{"formula": "Si: silicon with 1 N and 2 S added, and 4 Si removed, in charge state +1, structure eaee41", "xc": "DFT-r2SCAN", "ΔE vs. initial structure [eV]": -2.06}